Calculated properties

MgHgZnSe3 in #44; GGA-PBEsol; theoretical E_gap: 0.65 eV
RbCuMnTe2 in I-4m2, -2.4% uniaxial strain along [001]; HSE06 hybrid DFT; theoretical E_gap: 1.78 eV
MgCd2Hg2Te5 in I-4m2, -1% uniaxial strain along [001]; MS2; theoretical E_gap: 0.48 eV
K2CdGe in #63, at the lattice parameters of K2CdSn; SCAN; theoretical E_gap: 0.21 eV
Ag2CuAl3 in #156; r2SCAN meta-GGA; theoretical E_gap: 0.00 eV
ordered InP0.6Sb0.4 in #44, biaxially strained by +1.5% in the (001) plane; HSE06 hybrid DFT; theoretical E_gap: 0.27 eV
Cu2GaAlS2Se2 in #5; DD-RSH-CAM; theoretical E_gap: 2.59 eV
NiPdTi2 in #6; vdW-DF-cx; theoretical E_gap: 0.00 eV